Task: estimate the DFT (r2SCAN) result for Cs2CdZnF6 (Fm-3m).
Answer: Zn–F nearest-neighbor distance 2.07 angstrom, Cd–F nearest-neighbor distance 2.27 angstrom and Cs–F nearest-neighbor distance 3.07 angstrom